Calculated properties

iridium (Ir) (Fm-3m), solute Mo on the (111) surface, with respect to substitutional Mo on a mid-terrace top-layer Ir site, unreconstructed stepped (332) surface with 12.5 Å wide terraces separated by close-packed, {111}-microfaceted B steps, one Mo every 8.1 Å along the step direction
functional: DFT (PBEsol)
remark: not checked against measurements
E_site (solute replacing Ir at the step edge): -0.07 eV
E_site (solute replacing top-layer Ir at the step foot): -0.33 eV
relative energy of the step-bound adatom configuration (additional Ir atom taken at the bulk energy per atom): 0.86 eV
terrace adatom site energy E_site (bulk reference for the extra host Ir atom): 1.82 eV

CH3CH2O adsorbed on Rh(111) precovered with 1.9 (MeCp) per nm², 1.57 nm² cell
functional: RPBE//rev-vdW-DF2
remark: the same calculation in rev-vdW-DF2 missed its lab check on clean surfaces
formation energy w.r.t. CH4(g) + H2O(g) + H2(g): 2.71 eV

gaseous HfCl3(OCH2CF3), name: trichloro(2,2,2-trifluoroethoxo)hafnium
functional: G0W0@ωB97X-D3(BJ)//ωB97X-D3(BJ)
remark: not checked against measurements
binding energy of the occupied level numbered 13 from the HOMO, degenerate sets counted once: 17.4 eV
binding energy of the occupied level numbered 14 from the HOMO, degenerate sets counted once: 17.5 eV
binding energy of the occupied level numbered 15 from the HOMO, degenerate sets counted once: 19.7 eV
binding energy of the occupied level numbered 16 from the HOMO, degenerate sets counted once: 20.7 eV
binding energy of the occupied level numbered 17 from the HOMO, degenerate sets counted once: 22.9 eV
binding energy of the occupied level numbered 18 from the HOMO, degenerate sets counted once: 24.8 eV

amorphous Ga-Zn mixed oxide with a molar Ga-to-Zn ratio of 2:1, Zn atom (with a share of the trapped electrons; neighbours O at 1.90, 2.01 and 2.46 Å; nearest metal Ga at 2.36 Å; 2.55 Å from the defect) at interstitial H (charge -1; as a hydroxyl; nearest metals Ga at 2.4 Å, Zn at 2.5 Å, Zn at 2.6 Å, Zn at 2.6 Å and Ga at 2.7 Å)
functional: r2SCAN meta-GGA
remark: a learned potential made the glass; metals trap two of the electrons; includes a lasting rearrangement of the glass
sphere-projected s population difference for the same atom (defective minus defect-free): 0.10